1. C_1 on Re(0001): r²SCAN+rVV10 distance to the nearest Re atom (at its lowest site) 1.97 Å, height above the clean surface's outermost atom (at its lowest site) 1.19 Å, Bader charge (at its lowest site) -1.01 e, magnitude of its Hirshfeld spin moment (at its lowest site) 0.00 μB, energy in the hcp hollow less that in the fcc hollow 0.181 eV